[r2SCAN] Pt4Cd3Al (P4/mmm): Pt 5d partial density of states at the Fermi level per eV per Pt atom = 0.22, Cd 4d partial density of states at the Fermi level per eV per Cd atom = 0.007, Al 3p partial density of states at the Fermi level per eV per Al atom = 0.23
[r2SCAN] monoclinic In2Au6Ti (C2/m, monoclinic): electric field gradient Vzz at Ti = -2.19 ×10²¹ V/m², Ti-site field-gradient asymmetry parameter = 0.79, magnitude of CQ(Ti) = 13.1 MHz, Ti NQR frequency ν_NQR (highest line) = 2.62 MHz, electric field gradient Vzz at In = 7.89 ×10²¹ V/m², In-site field-gradient asymmetry parameter = 0.72
[r2SCAN] cubic CuNi2Sb (Fm-3m, cubic): density of states at the Fermi level = 0.47 per eV per atom
[r2SCAN] rhombohedral SnAu2As (R-3m, rhombohedral): avg. Bader charge (Au) = -0.48 e, avg. Bader charge (Sn) = 0.84 e, avg. Bader charge (As) = 0.11 e
[r2SCAN] SrZrSi3O9 (P-6c2): n-type DOS effective mass = 0.85 mₑ, CB effective density of states at room temperature = 2e+19 cm⁻³, energy offset of the second conduction band from the first = 0.25 eV, hole effective mass = 3.2 mₑ, DOS effective mass m*_DOS (holes) = 7.2 mₑ, valence band effective density of states Nv at room temperature = 4.8e+20 cm⁻³
[r2SCAN] orthorhombic Ni2Sc3Si2 (Pbcm, orthorhombic): formation energy from the elements = -0.80 eV per atom
[r2SCAN] orthorhombic RuLa2Si3 (Fmmm, orthorhombic): density of states at the Fermi level = 0.71 per eV per atom
[r2SCAN+rVV10] orthorhombic VCeSb3 (Pbcm, orthorhombic): density of states at the Fermi level = 0.51 per eV per atom